Computed values

Within rev-vdW-DF2, the reaction Ir(acac)(CO)2* → Ir(acac)(CO)* + CO* on Ir(211) precovered with 7.7 CO per nm² (1.82 nm² cell, acac: acetylacetonate) is found to have an iridium-carbon distance in the activated complex (bond being broken) of 2.32 Å, a transition-state imaginary-mode wavenumber with immobile slab atoms, sign dropped of 136 1/cm, a total net Bader charge of the adsorbed species in the TS geometry of -0.10 e and a ZPE difference between transition state and initial state of -0.01 eV.